First-principles data

When ordered Ga0.625Al0.375N (P3m1) (uniaxially strained by +0.5% along [1-100]) is calculated with PET-MAD-S 1.6 (machine-learned potential), the volume is 11 Å³ per atom.
We ran r2SCAN meta-GGA on Sb2Ti2O7 (Fd-3m) and found that its volume is 12 Å³ per atom.